Computed values

Crystal  Space group  Case  Theory  Remark  Result
HfZrO₄  Pc, monoclinic  complex of a silicon atom occupying a hafnium lattice site and a vacant zirconium site (Si_Hf–Va_Zr), polar orthorhombic phase, Hf and Zr in alternate (001) planes, charge -4, C1 symmetry, local vibrational mode: the 4th highest of 4, mostly of atoms other than the defect's Si  r2SCAN  its lab check passed, but had no case like this; may lie within the host's longitudinal optical band  ²⁸Si→³⁰Si isotope shift of the harmonic frequency for the defect's Si atom -3.1 cm^-1
amorphous HfO2 with 6.7 OH per nm²  -  reaction O-H* + MoCl5 → O-MoCl4* + HCl at a full inhibitor layer of acetylacetone (enol) (bound by Hacac + OH* → C5H7O2* + H2O; 3.3 per nm²), less one molecule per cell,, 1.19 nm² cell  r2SCAN+rVV10  not checked against measurements; one patch of a glass that a learned potential made  ETS − E(separated reactants) -0.24 eV; activation energy from the adsorbed state 0.58 eV; transition-state energy difference between the inhibited and uninhibited surfaces (inhibited − uninhibited, each at its best site) 1.70 eV; reaction energy from the separated reactants to the adsorbed products -1.28 eV; overall energy change of reaction from isolated reactants to isolated products -1.16 eV